Relaxed structures from a DFT study of Mg in place of Zn paired with a vacancy of O at the 180° domain wall on (21-30) in wurtzite ZnO

They can include metastable forms and reference structures, such as a clean host or a free molecule. Learned potentials proposed many of the starting structures, and made any amorphous part.

The defect with the wall at one place (MgO107Zn107), relaxed in r2SCAN+rVV10:
215
Lattice="10.3901 0 0 0 8.5351 0 -0.0003 3.0373 28.6637" pbc="T T T"
O 2.865 0.243 0.38
O 8.06 0.242 0.377
Zn 4.895 0.26 0.393
Zn 10.09 0.26 0.391
O 0.265 2.073 0.745
O 5.462 2.073 0.746
Zn 7.492 2.052 0.75
Zn 2.295 2.052 0.751
O 2.86 5.736 1.453
Zn 4.887 5.744 1.47
O 8.054 5.735 1.451
Zn 10.081 5.743 1.47
O 0.284 7.57 1.792
Zn 2.26 7.559 1.778
O 5.48 7.57 1.792
Zn 7.455 7.559 1.777
O 2.878 2.684 2.499
Zn 4.852 2.687 2.494
O 8.074 2.683 2.499
Zn 10.047 2.687 2.495
Zn 2.255 4.514 2.845
Zn 7.45 4.514 2.844
O 0.281 4.514 2.857
O 5.476 4.514 2.855
O 8.069 8.171 3.549
O 2.873 8.171 3.55
Zn 4.845 8.178 3.557
Zn 10.041 8.177 3.558
O 0.276 1.47 3.912
Zn 2.248 1.463 3.911
O 5.471 1.47 3.911
Zn 7.444 1.463 3.91
O 2.872 5.119 4.613
Zn 4.844 5.122 4.618
O 8.067 5.119 4.611
Zn 10.039 5.122 4.621
O 0.274 6.953 4.963
Zn 2.248 6.951 4.959
O 5.469 6.953 4.961
Zn 7.444 6.95 4.958
O 2.87 2.07 5.674
Zn 4.845 2.072 5.676
O 8.066 2.069 5.673
Zn 10.04 2.072 5.678
O 0.272 3.904 6.027
Zn 2.244 3.901 6.019
O 5.468 3.904 6.024
Zn 7.44 3.901 6.018
O 2.869 7.553 6.724
Zn 4.842 7.559 6.725
O 8.064 7.553 6.723
Zn 10.037 7.559 6.728
Zn 2.243 0.846 7.08
Zn 7.437 0.845 7.078
O 0.271 0.851 7.087
O 5.466 0.851 7.084
O 2.87 4.509 7.783
Zn 4.844 4.508 7.792
O 8.067 4.509 7.78
Zn 10.041 4.508 7.797
O 0.273 6.339 8.139
Zn 2.246 6.336 8.142
O 5.468 6.338 8.135
Zn 7.442 6.335 8.141
O 2.87 1.455 8.845
O 8.067 1.453 8.841
Zn 4.846 1.463 8.856
Zn 10.043 1.462 8.86
O 0.249 3.286 9.191
Zn 2.276 3.281 9.171
O 5.447 3.285 9.181
Zn 7.473 3.279 9.166
O 2.849 6.954 9.889
Zn 4.878 6.969 9.883
O 8.048 6.951 9.888
Zn 10.079 6.969 9.891
Zn 2.281 8.767 10.247
Zn 7.478 8.763 10.241
O 0.251 8.78 10.261
O 5.449 8.778 10.252
O 2.317 3.887 11.039
Zn 5.482 3.9 11.047
O 7.512 3.885 11.034
Zn 0.288 3.897 11.061
Zn 2.883 5.699 11.403
O 4.913 5.714 11.394
Zn 8.081 5.695 11.399
O 10.11 5.712 11.403
Zn 0.291 9.39 12.131
O 2.317 9.383 12.11
Zn 5.486 9.388 12.12
O 7.514 9.382 12.103
Zn 2.915 2.671 12.443
O 4.891 2.677 12.446
Zn 8.115 2.669 12.434
O 10.091 2.68 12.47
O 2.294 6.331 13.149
Zn 5.518 6.332 13.141
O 7.491 6.325 13.147
Zn 0.321 6.324 13.156
Zn 2.919 8.159 13.5
O 4.893 8.157 13.504
Zn 8.111 8.155 13.491
O 10.085 8.153 13.511
Zn 0.328 3.282 14.249
O 2.3 3.284 14.212
Zn 5.512 3.284 14.214
O 7.487 3.279 14.204
Zn 2.921 5.114 14.562
O 4.894 5.116 14.556
Zn 8.117 5.105 14.558
O 10.089 5.115 14.579
Zn 0.328 8.751 15.273
O 2.298 8.765 15.264
Zn 5.506 8.769 15.27
O 7.481 8.759 15.255
O 10.095 2.047 15.644
Zn 2.897 2.065 15.634
O 4.88 2.065 15.622
Zn 8.121 2.051 15.595
O 2.299 5.721 16.324
Zn 5.508 5.724 16.319
O 7.488 5.715 16.32
Zn 0.326 5.694 16.356
Zn 8.127 7.541 16.652
O 10.101 7.539 16.698
Zn 2.899 7.555 16.692
O 4.881 7.552 16.682
O 7.531 2.645 17.381
O 2.22 2.655 17.389
Zn 5.564 2.666 17.368
Zn 0.228 2.486 17.513
O 10.111 4.415 17.736
Zn 2.904 4.47 17.711
O 4.886 4.482 17.712
Zn 8.137 4.487 17.709
O 2.225 8.207 18.425
Zn 5.569 8.187 18.412
O 7.536 8.213 18.409
Zn 0.233 8.414 18.409
Zn 8.413 9.974 18.695
Zn 2.953 10 18.773
O 4.906 9.997 18.772
Zn 0.346 5.183 19.442
O 2.32 5.133 19.472
Zn 5.527 5.133 19.451
O 7.506 5.144 19.454
Zn 2.918 6.976 19.793
O 4.899 6.961 19.804
Zn 8.147 6.968 19.802
O 10.124 7.027 19.772
O 7.626 10.592 20.439
O 2.289 10.622 20.522
Zn 5.637 10.606 20.486
Mg 0.345 10.651 20.551
Zn 8.148 3.921 20.846
O 10.125 3.932 20.849
Zn 2.975 3.904 20.859
O 4.949 3.883 20.859
Zn 0.36 7.576 21.559
O 2.334 7.579 21.575
Zn 5.542 7.564 21.56
O 7.517 7.561 21.568
Zn 2.98 9.408 21.911
O 4.954 9.411 21.903
Zn 8.149 9.384 21.913
O 10.127 9.41 21.91
Zn 0.36 4.533 22.618
O 2.334 4.517 22.619
Zn 5.552 4.512 22.622
O 7.527 4.508 22.614
Zn 2.954 6.348 22.973
O 4.928 6.343 22.974
Zn 8.145 6.34 22.972
O 10.121 6.358 22.968
Zn 0.36 9.996 23.688
O 2.335 10 23.678
Zn 5.552 10.003 23.682
O 7.528 9.999 23.672
Zn 2.955 3.297 24.027
O 4.927 3.298 24.033
Zn 8.156 3.293 24.023
O 10.129 3.301 24.021
O 2.327 6.948 24.737
O 7.523 6.946 24.735
Zn 0.355 6.956 24.735
Zn 5.55 6.953 24.736
Zn 2.955 8.776 25.086
O 4.928 8.782 25.089
Zn 8.147 8.775 25.083
O 10.119 8.783 25.093
Zn 0.348 3.903 25.796
O 2.322 3.904 25.788
Zn 5.545 3.904 25.8
O 7.519 3.902 25.783
O 4.92 5.733 26.146
O 10.115 5.734 26.143
Zn 2.947 5.73 26.154
Zn 8.142 5.728 26.153
O 2.319 9.383 26.85
O 7.513 9.382 26.847
Zn 0.343 9.394 26.868
Zn 5.537 9.393 26.865
Zn 2.911 11.209 27.175
O 4.938 11.217 27.191
Zn 8.105 11.208 27.173
O 10.132 11.218 27.188
O 2.336 6.344 27.9
O 7.531 6.343 27.899
Zn 0.306 6.364 27.895
Zn 5.501 6.365 27.897
Zn 2.902 8.158 28.252
O 4.932 8.175 28.263
Zn 8.097 8.157 28.25
O 10.127 8.174 28.263

The defect with the wall at one place (MgO107Zn107), relaxed in r2SCAN+rVV10:
215
Lattice="10.3901 0 0 0 8.5351 0 -0.0003 3.0373 28.6637" pbc="T T T"
O 2.874 0.231 0.402
Zn 4.904 0.246 0.414
O 8.069 0.233 0.406
Zn 10.098 0.243 0.428
Zn 2.305 2.04 0.767
Zn 7.503 2.045 0.77
O 0.276 2.059 0.77
O 5.473 2.06 0.761
O 2.872 5.729 1.471
Zn 4.899 5.735 1.488
O 8.069 5.729 1.477
Zn 10.095 5.736 1.499
O 0.295 7.561 1.837
Zn 2.27 7.55 1.802
O 5.495 7.558 1.813
Zn 7.471 7.552 1.81
O 2.894 2.671 2.514
Zn 4.867 2.678 2.508
O 8.092 2.677 2.517
Zn 10.065 2.671 2.523
O 0.301 4.499 2.879
Zn 2.274 4.501 2.859
O 5.493 4.503 2.872
Zn 7.466 4.505 2.867
O 2.898 8.16 3.572
Zn 4.873 8.165 3.582
O 8.086 8.165 3.58
Zn 10.057 8.163 3.617
O 0.296 1.461 3.946
Zn 2.268 1.452 3.925
O 5.491 1.462 3.923
Zn 7.464 1.46 3.929
O 2.904 5.106 4.623
Zn 4.879 5.116 4.637
O 8.087 5.111 4.631
Zn 10.058 5.097 4.641
O 0.29 6.929 5.011
Zn 2.264 6.932 4.963
O 5.505 6.946 4.99
Zn 7.488 6.947 5.001
Zn 10.059 2.04 5.723
O 2.897 2.061 5.687
Zn 4.876 2.071 5.686
O 8.086 2.068 5.691
Zn 2.258 3.887 6.02
O 5.504 3.899 6.049
O 0.284 3.885 6.065
Zn 7.486 3.902 6.059
O 2.854 7.527 6.749
Zn 4.821 7.548 6.736
O 8.164 7.537 6.756
Zn 10.156 7.368 6.881
O 0.273 0.762 7.104
Zn 2.248 0.834 7.077
O 5.498 0.829 7.079
Zn 7.48 0.817 7.078
Zn 4.816 4.534 7.78
O 2.849 4.56 7.777
O 8.159 4.553 7.792
Zn 10.152 4.761 7.777
Zn 1.97 6.321 8.063
O 5.479 6.344 8.14
Zn 7.432 6.347 8.141
O 2.878 1.492 8.822
Zn 4.857 1.48 8.818
O 8.064 1.48 8.839
Zn 10.039 1.53 8.809
O 0.26 3.374 9.139
Zn 2.237 3.315 9.169
O 5.485 3.308 9.172
Zn 7.467 3.323 9.16
O 2.759 6.94 9.806
Zn 4.748 6.953 9.853
O 8.096 6.969 9.89
Mg 10.04 6.999 9.92
O 0.26 8.816 10.218
Zn 2.237 8.803 10.213
O 5.435 8.766 10.227
Zn 7.409 8.787 10.226
O 2.867 3.908 10.935
Zn 4.843 3.911 10.927
O 8.051 3.927 10.942
Zn 10.025 3.923 10.926
Zn 2.236 5.732 11.281
O 0.258 5.758 11.279
O 5.431 5.758 11.271
Zn 7.405 5.755 11.279
O 2.858 9.391 11.981
Zn 4.833 9.395 11.989
O 8.05 9.399 11.986
Zn 10.025 9.417 11.986
O 0.264 2.707 12.335
Zn 2.24 2.688 12.34
O 5.457 2.691 12.341
Zn 7.43 2.696 12.34
O 2.857 6.347 13.04
O 8.05 6.347 13.046
Zn 4.833 6.351 13.05
Zn 10.026 6.344 13.056
O 0.256 8.184 13.389
Zn 2.229 8.176 13.39
O 5.458 8.181 13.4
Zn 7.43 8.18 13.395
O 2.862 3.293 14.102
Zn 4.835 3.3 14.103
O 8.058 3.296 14.104
Zn 10.03 3.303 14.103
O 0.266 5.131 14.461
Zn 2.238 5.123 14.451
O 5.458 5.129 14.457
Zn 7.43 5.123 14.453
O 2.866 8.784 15.15
Zn 4.84 8.786 15.168
O 8.063 8.787 15.156
Zn 10.037 8.786 15.163
O 0.27 2.081 15.51
Zn 2.244 2.076 15.52
O 5.465 2.081 15.514
Zn 7.438 2.077 15.521
O 2.872 5.729 16.215
Zn 4.848 5.74 16.233
O 8.067 5.73 16.217
Zn 10.042 5.741 16.236
Zn 2.28 7.555 16.54
Zn 7.474 7.556 16.542
O 0.253 7.565 16.555
O 5.447 7.564 16.558
O 2.854 2.69 17.266
Zn 4.884 2.712 17.264
O 8.05 2.691 17.267
Zn 10.079 2.711 17.262
O 0.258 4.522 17.631
Zn 2.288 4.505 17.618
O 5.453 4.523 17.63
Zn 7.483 4.504 17.619
Zn 0.296 8.179 18.422
O 2.326 8.161 18.409
Zn 5.491 8.18 18.424
O 7.521 8.162 18.411
Zn 2.895 9.971 18.781
O 4.924 9.993 18.776
Zn 8.091 9.971 18.781
O 10.121 9.993 18.776
Zn 0.305 5.128 19.502
O 2.332 5.119 19.482
Zn 5.499 5.128 19.501
O 7.527 5.12 19.483
Zn 2.931 6.943 19.808
Zn 8.127 6.943 19.809
O 4.907 6.954 19.823
O 10.102 6.954 19.823
Zn 0.339 10.606 20.526
O 2.313 10.602 20.53
Zn 5.535 10.607 20.525
O 7.508 10.602 20.53
Zn 2.937 3.897 20.874
O 4.91 3.898 20.886
Zn 8.132 3.898 20.875
O 10.106 3.898 20.888
Zn 0.346 7.561 21.589
O 2.318 7.555 21.58
Zn 5.542 7.561 21.588
O 7.514 7.555 21.581
Zn 2.943 9.382 21.941
O 4.916 9.389 21.942
Zn 8.138 9.382 21.942
O 10.111 9.389 21.943
O 2.32 4.502 22.642
Zn 5.543 4.506 22.649
O 7.515 4.502 22.643
Zn 0.348 4.505 22.652
Zn 2.943 6.334 22.989
O 4.917 6.337 22.992
Zn 8.139 6.334 22.99
O 10.113 6.337 22.994
Zn 0.347 9.991 23.709
O 2.321 9.988 23.704
Zn 5.542 9.991 23.707
O 7.516 9.988 23.705
Zn 2.947 3.284 24.049
O 4.919 3.287 24.055
Zn 8.143 3.284 24.05
O 10.115 3.288 24.059
Zn 0.35 6.943 24.759
O 2.323 6.936 24.754
Zn 5.545 6.943 24.756
O 7.518 6.937 24.755
Zn 2.95 8.764 25.108
O 4.921 8.77 25.115
Zn 8.144 8.764 25.111
O 10.116 8.77 25.118
Zn 0.346 3.891 25.828
O 2.32 3.892 25.811
Zn 5.543 3.892 25.823
O 7.516 3.892 25.814
Zn 2.945 5.719 26.172
O 4.918 5.722 26.166
Zn 8.141 5.72 26.173
O 10.114 5.723 26.17
Zn 0.344 9.381 26.891
O 2.319 9.372 26.872
Zn 5.541 9.381 26.887
O 7.516 9.373 26.876
Zn 2.913 11.197 27.197
O 4.94 11.204 27.212
Zn 8.11 11.199 27.202
O 10.138 11.205 27.222
O 2.338 6.334 27.919
O 7.537 6.337 27.92
Zn 0.308 6.352 27.922
Zn 5.508 6.353 27.914
Zn 2.908 8.147 28.272
Zn 8.106 8.15 28.278
O 4.937 8.162 28.283
O 10.136 8.164 28.292

The defect with the wall at one place (MgO107Zn107), relaxed in r2SCAN+rVV10:
215
Lattice="10.3901 0 0 0 8.5351 0 -0.0003 3.0373 28.6637" pbc="T T T"
O 2.853 0.238 0.389
O 8.048 0.238 0.387
Zn 4.883 0.257 0.402
Zn 10.078 0.256 0.403
Zn 2.284 2.047 0.764
Zn 7.48 2.048 0.76
O 0.254 2.069 0.76
O 5.45 2.07 0.756
O 2.848 5.731 1.463
Zn 4.875 5.74 1.48
O 8.043 5.731 1.461
Zn 10.07 5.739 1.482
O 0.272 7.566 1.803
Zn 2.248 7.555 1.789
O 5.467 7.566 1.802
Zn 7.443 7.555 1.785
O 2.866 2.678 2.514
Zn 4.839 2.683 2.506
O 8.062 2.678 2.509
Zn 10.036 2.681 2.511
O 0.268 4.509 2.869
Zn 2.242 4.509 2.856
O 5.464 4.51 2.865
Zn 7.438 4.508 2.853
O 2.86 8.167 3.561
Zn 4.832 8.174 3.567
O 8.056 8.166 3.557
Zn 10.028 8.173 3.569
O 0.263 1.465 3.93
Zn 2.236 1.459 3.927
O 5.458 1.466 3.923
Zn 7.431 1.457 3.92
O 2.858 5.116 4.624
Zn 4.83 5.119 4.628
O 8.055 5.114 4.62
Zn 10.027 5.117 4.634
Zn 2.235 6.948 4.971
O 5.457 6.949 4.972
Zn 7.431 6.945 4.965
O 0.26 6.95 4.976
O 2.856 2.064 5.693
Zn 4.831 2.067 5.689
O 8.054 2.061 5.683
Zn 10.029 2.061 5.701
O 0.258 3.896 6.039
Zn 2.229 3.897 6.03
O 5.455 3.899 6.031
Zn 7.428 3.892 6.023
O 8.05 7.548 6.731
O 2.857 7.554 6.735
Zn 4.829 7.558 6.734
Zn 10.023 7.558 6.74
O 0.257 0.847 7.119
Zn 2.229 0.843 7.103
O 5.45 0.849 7.1
Zn 7.423 0.84 7.089
O 2.858 4.509 7.792
Zn 4.831 4.505 7.797
O 8.053 4.5 7.786
Zn 10.028 4.496 7.81
O 0.266 6.328 8.139
O 5.449 6.336 8.148
Zn 7.422 6.325 8.141
Zn 2.239 6.338 8.154
O 8.057 1.449 8.85
O 2.851 1.447 8.875
Zn 4.828 1.454 8.876
Zn 10.032 1.456 8.901
O 0.239 3.283 9.209
Zn 2.265 3.282 9.178
O 5.429 3.281 9.187
Zn 7.454 3.27 9.169
O 8.044 6.93 9.883
Zn 10.073 6.943 9.889
O 2.826 6.971 9.904
Zn 4.855 6.974 9.894
Zn 7.487 8.742 10.241
O 0.201 8.761 10.311
Zn 2.222 8.775 10.279
O 5.459 8.773 10.262
O 2.321 3.892 11.045
Zn 5.457 3.908 11.046
O 7.496 3.876 11.04
Zn 0.295 3.87 11.092
Zn 2.846 5.714 11.42
O 4.887 5.719 11.409
Zn 8.091 5.675 11.392
O 10.123 5.699 11.42
Zn 5.538 9.387 12.127
O 7.553 9.35 12.113
O 2.229 9.374 12.15
Zn 0.195 9.189 12.26
Zn 2.902 2.644 12.425
O 4.883 2.659 12.433
Zn 8.136 2.651 12.413
O 10.111 2.584 12.453
O 2.222 6.383 13.145
Zn 5.572 6.362 13.119
O 7.538 6.387 13.125
Zn 0.232 6.587 13.112
Zn 8.428 8.146 13.4
Zn 2.956 8.171 13.497
O 4.908 8.166 13.499
O 2.324 3.311 14.193
Zn 5.535 3.313 14.173
O 7.512 3.317 14.168
Zn 0.35 3.357 14.16
O 4.904 5.138 14.52
Zn 8.152 5.138 14.519
Zn 2.924 5.15 14.511
O 10.127 5.204 14.485
O 2.293 8.794 15.248
Zn 5.65 8.778 15.21
O 7.636 8.761 15.152
Mg 0.349 8.826 15.274
Zn 2.978 2.078 15.576
O 4.955 2.056 15.575
Zn 8.151 2.093 15.56
O 10.129 2.108 15.568
Zn 0.365 5.747 16.273
Zn 5.546 5.736 16.277
O 7.522 5.732 16.284
O 2.338 5.753 16.293
Zn 2.985 7.581 16.633
O 4.959 7.583 16.622
Zn 8.154 7.556 16.63
O 10.131 7.581 16.628
Zn 0.364 2.706 17.337
O 2.34 2.689 17.34
Zn 5.555 2.684 17.34
O 7.531 2.678 17.331
Zn 2.958 4.521 17.69
O 4.933 4.515 17.69
Zn 8.149 4.512 17.688
O 10.125 4.532 17.683
Zn 0.365 8.169 18.403
O 2.34 8.174 18.398
Zn 5.557 8.176 18.399
O 7.532 8.173 18.388
Zn 8.158 10.002 18.747
O 10.133 10.007 18.742
Zn 2.957 10.007 18.754
O 4.931 10.005 18.754
Zn 0.358 5.127 19.453
O 2.331 5.124 19.455
Zn 5.553 5.123 19.454
O 7.527 5.122 19.451
Zn 2.957 6.954 19.81
O 4.931 6.955 19.805
Zn 8.148 6.953 19.804
O 10.123 6.957 19.809
Zn 0.356 10.609 20.513
O 2.329 10.609 20.516
Zn 5.553 10.61 20.517
O 7.527 10.607 20.509
Zn 2.953 3.905 20.865
O 4.927 3.906 20.864
Zn 8.148 3.903 20.863
O 10.122 3.906 20.86
Zn 0.354 7.562 21.575
O 2.328 7.56 21.571
Zn 5.548 7.561 21.572
O 7.522 7.559 21.567
Zn 2.951 9.39 21.928
O 4.925 9.391 21.927
Zn 8.145 9.389 21.925
O 10.119 9.393 21.924
Zn 0.351 4.511 22.627
O 2.324 4.511 22.626
Zn 5.546 4.512 22.629
O 7.52 4.51 22.624
Zn 2.948 6.34 22.984
O 4.922 6.342 22.981
Zn 8.142 6.34 22.981
O 10.116 6.342 22.982
Zn 0.347 9.997 23.693
O 2.322 9.994 23.69
Zn 5.542 9.996 23.695
O 7.517 9.994 23.687
Zn 2.946 3.29 24.034
O 4.919 3.294 24.038
Zn 8.142 3.29 24.033
O 10.114 3.294 24.036
Zn 0.346 6.949 24.747
O 2.319 6.942 24.745
Zn 5.541 6.949 24.746
O 7.514 6.942 24.742
Zn 2.944 8.771 25.098
O 4.916 8.777 25.102
Zn 8.139 8.771 25.096
O 10.111 8.777 25.102
Zn 0.338 3.899 25.807
O 2.312 3.899 25.795
Zn 5.533 3.899 25.808
O 7.508 3.898 25.793
Zn 2.936 5.724 26.164
O 4.91 5.729 26.155
Zn 8.132 5.724 26.162
O 10.105 5.729 26.156
Zn 0.332 9.389 26.877
O 2.308 9.378 26.861
Zn 5.527 9.389 26.877
O 7.503 9.378 26.859
Zn 2.899 11.204 27.184
O 4.927 11.213 27.2
Zn 8.095 11.204 27.182
O 10.123 11.213 27.2
O 2.325 6.338 27.911
O 7.52 6.339 27.908
Zn 0.295 6.359 27.909
Zn 5.49 6.361 27.906
Zn 2.89 8.152 28.263
O 4.921 8.171 28.273
Zn 8.087 8.152 28.261
O 10.117 8.17 28.274

The defect with the wall at one place (MgO107Zn107), relaxed in r2SCAN+rVV10:
215
Lattice="10.3901 0 0 0 8.5351 0 -0.0003 3.0373 28.6637" pbc="T T T"
O 2.854 0.237 0.392
O 8.049 0.237 0.387
Zn 4.884 0.256 0.403
Zn 10.079 0.254 0.403
Zn 2.285 2.047 0.763
Zn 7.481 2.048 0.758
O 0.255 2.068 0.757
O 5.451 2.07 0.754
O 2.849 5.73 1.466
Zn 4.876 5.739 1.482
O 8.044 5.729 1.462
Zn 10.071 5.737 1.483
O 0.273 7.564 1.804
Zn 2.249 7.554 1.791
O 5.468 7.565 1.803
Zn 7.444 7.553 1.786
O 2.866 2.679 2.512
Zn 4.84 2.683 2.503
O 8.063 2.679 2.506
Zn 10.037 2.682 2.508
O 0.269 4.509 2.871
Zn 2.243 4.509 2.86
O 5.465 4.509 2.869
Zn 7.439 4.508 2.856
O 2.861 8.165 3.565
Zn 4.833 8.171 3.569
O 8.057 8.164 3.558
Zn 10.029 8.17 3.571
O 0.264 1.463 3.925
Zn 2.237 1.458 3.924
O 5.459 1.464 3.919
Zn 7.432 1.456 3.915
O 2.859 5.115 4.629
Zn 4.832 5.118 4.632
O 8.056 5.112 4.624
Zn 10.028 5.117 4.636
O 0.262 6.949 4.979
Zn 2.236 6.947 4.978
O 5.457 6.949 4.976
Zn 7.433 6.945 4.967
O 2.857 2.065 5.688
Zn 4.831 2.067 5.682
O 8.055 2.062 5.676
Zn 10.029 2.061 5.693
O 0.26 3.894 6.041
Zn 2.232 3.897 6.039
O 5.457 3.896 6.035
Zn 7.431 3.891 6.031
O 8.052 7.549 6.733
O 2.856 7.552 6.745
Zn 4.83 7.555 6.742
Zn 10.027 7.553 6.748
O 0.258 0.848 7.112
Zn 2.231 0.847 7.1
Zn 7.425 0.844 7.083
O 5.451 0.851 7.094
O 2.858 4.501 7.8
Zn 4.831 4.502 7.797
O 8.05 4.493 7.794
Zn 10.022 4.498 7.806
O 0.266 6.326 8.148
Zn 7.413 6.321 8.13
Zn 2.239 6.331 8.157
O 5.442 6.333 8.154
O 8.056 1.454 8.842
Zn 4.828 1.45 8.865
Zn 10.029 1.45 8.889
O 2.852 1.45 8.871
O 0.264 3.283 9.217
Zn 2.235 3.285 9.214
O 5.454 3.281 9.209
Zn 7.429 3.277 9.213
O 2.847 6.945 9.932
Zn 4.825 6.945 9.93
O 8.055 6.922 9.886
Zn 10.028 6.923 9.914
Zn 7.476 8.746 10.217
O 5.451 8.763 10.246
O 0.202 8.752 10.291
Zn 2.22 8.768 10.258
O 2.828 3.921 10.964
Zn 4.857 3.926 10.951
O 8.058 3.881 10.958
Zn 10.093 3.883 10.988
Zn 2.227 5.723 11.332
O 5.462 5.724 11.314
Zn 7.492 5.696 11.29
O 0.205 5.723 11.351
O 7.544 9.334 12.098
O 2.225 9.366 12.131
Zn 5.525 9.388 12.104
Zn 0.19 9.187 12.237
Zn 2.85 2.628 12.444
O 4.891 2.646 12.443
Zn 8.097 2.615 12.454
O 10.128 2.564 12.462
O 7.558 6.386 13.134
Zn 0.196 6.611 13.139
O 2.231 6.398 13.177
Zn 5.545 6.372 13.167
Zn 8.429 8.132 13.385
Zn 2.954 8.176 13.492
O 4.906 8.174 13.494
Zn 0.343 3.36 14.144
O 2.317 3.314 14.194
Zn 5.524 3.31 14.163
O 7.502 3.315 14.174
O 4.896 5.134 14.526
Zn 8.151 5.137 14.509
Zn 2.915 5.154 14.509
O 10.125 5.204 14.479
O 7.639 8.765 15.142
O 2.291 8.804 15.245
Zn 5.652 8.788 15.206
Mg 0.348 8.835 15.274
Zn 2.979 2.082 15.581
O 4.953 2.06 15.579
Zn 8.151 2.092 15.568
O 10.126 2.115 15.567
Zn 0.364 5.749 16.269
Zn 5.548 5.737 16.283
O 7.521 5.731 16.28
O 2.336 5.755 16.297
Zn 2.982 7.585 16.625
O 4.959 7.586 16.614
Zn 8.152 7.556 16.621
O 10.13 7.584 16.623
Zn 0.363 2.71 17.336
O 2.338 2.693 17.342
Zn 5.554 2.686 17.342
O 7.53 2.68 17.334
Zn 2.957 4.525 17.693
O 4.931 4.517 17.692
Zn 8.148 4.515 17.688
O 10.124 4.536 17.682
Zn 0.364 8.17 18.398
O 2.339 8.176 18.393
Zn 5.556 8.177 18.393
O 7.532 8.173 18.38
Zn 8.158 10.001 18.747
O 10.132 10.009 18.74
Zn 2.956 10.008 18.754
O 4.93 10.005 18.754
Zn 0.357 5.129 19.452
O 2.33 5.127 19.458
Zn 5.553 5.125 19.456
O 7.527 5.123 19.45
Zn 2.956 6.957 19.807
O 4.931 6.957 19.802
Zn 8.147 6.956 19.8
O 10.122 6.96 19.806
Zn 0.355 10.61 20.511
O 2.329 10.61 20.516
Zn 5.552 10.61 20.517
O 7.527 10.607 20.508
Zn 2.953 3.906 20.866
O 4.927 3.906 20.865
Zn 8.148 3.904 20.862
O 10.121 3.907 20.859
Zn 0.354 7.563 21.572
O 2.328 7.561 21.57
Zn 5.548 7.562 21.57
O 7.522 7.56 21.564
Zn 2.95 9.391 21.928
O 4.925 9.392 21.927
Zn 8.145 9.39 21.924
O 10.119 9.394 21.923
Zn 0.35 4.512 22.626
O 2.324 4.511 22.627
Zn 5.546 4.512 22.63
O 7.52 4.51 22.623
Zn 2.947 6.341 22.982
O 4.922 6.343 22.979
Zn 8.142 6.341 22.978
O 10.116 6.343 22.98
Zn 0.347 9.997 23.693
O 2.322 9.994 23.691
Zn 5.542 9.997 23.695
O 7.517 9.994 23.687
Zn 2.946 3.291 24.035
O 4.919 3.294 24.038
Zn 8.142 3.291 24.032
O 10.114 3.295 24.036
Zn 0.346 6.949 24.745
O 2.319 6.943 24.744
O 7.514 6.943 24.74
Zn 5.541 6.95 24.745
Zn 2.944 8.771 25.099
O 4.917 8.777 25.103
Zn 8.139 8.771 25.096
O 10.112 8.778 25.101
Zn 0.338 3.899 25.807
O 2.313 3.898 25.796
Zn 5.533 3.899 25.809
O 7.508 3.898 25.793
Zn 2.936 5.725 26.163
O 4.91 5.729 26.154
Zn 8.132 5.725 26.16
O 10.105 5.729 26.154
Zn 0.332 9.388 26.877
O 2.308 9.378 26.862
Zn 5.527 9.389 26.878
O 7.503 9.377 26.86
Zn 2.899 11.204 27.186
O 4.927 11.213 27.2
Zn 8.096 11.204 27.182
O 10.123 11.213 27.2
O 2.326 6.338 27.91
O 7.52 6.339 27.906
Zn 0.295 6.359 27.907
Zn 5.49 6.361 27.905
Zn 2.891 8.152 28.265
O 4.921 8.171 28.275
Zn 8.088 8.152 28.262
O 10.118 8.17 28.275
